Simulation summary

We ran r²SCAN+rVV10//rev-vdW-DF2 on the reaction Ni(tmeda)Cl2(g) + 2 SiH2Cl2(g) → NiSi(s) + tmeda(g) + SiCl2(g) + 4 HCl(g) (tmeda: tetramethylethylenediamine) (remark: this method missed its lab check, putting depositions too far uphill) and found that its E_elec(products) − E_elec(reactants) is 3.68 eV, its ΔG at 200 °C with each gas at 1 bar is 1.37 eV, its ΔG at 300 °C with each gas at 1 bar is 0.93 eV and its ΔG at 400 °C with each gas at 1 bar is 0.50 eV.

We ran optB88-vdW//rev-vdW-DF2 on the reaction 2 Ir(EtCp)(cod)(g) + 9 Al(N(CH3)2)3(g) → Ir2Al9(s) + 27 CH3NCH2(g) + 15 C2H4(g) + 9/2 H2(g) (cod: 1,5-cyclooctadiene) (remark: this method missed its lab check, putting depositions too far uphill) and found that its E_elec(products) − E_elec(reactants) is 38.53 eV, its ΔG at 200 °C with each gas at 1 bar is 6.47 eV, its ΔG at 300 °C with each gas at 1 bar is 0.64 eV and its ΔG at 400 °C with each gas at 1 bar is -5.17 eV.

When the reaction IrF6(g) + 2 NH3(g) → Ir(s) + N2(g) + 6 HF(g) is calculated with RPBE//rev-vdW-DF2 (remark: this method missed its lab check, putting depositions too far uphill), the E_elec(products) − E_elec(reactants) is -4.35 eV, the ΔG at 200 °C with each gas at 1 bar is -7.26 eV, the ΔG at 300 °C with each gas at 1 bar is -7.82 eV and the ΔG at 400 °C with each gas at 1 bar is -8.37 eV.

When the reaction 4 Al(C2H5)3(g) + 2 Ti(CH3)Cl3(g) → TiAl2(s) + 2 Al(C2H5)2Cl(g) + TiCl4(g) + 9 C2H2(g) + 14 H2(g) is calculated with RPBE//rev-vdW-DF2 (remark: this method missed its lab check, putting depositions too far uphill), the E_elec(products) − E_elec(reactants) is 24.97 eV, the ΔG at 200 °C with each gas at 1 bar is 9.62 eV, the ΔG at 300 °C with each gas at 1 bar is 7.10 eV and the ΔG at 400 °C with each gas at 1 bar is 4.54 eV.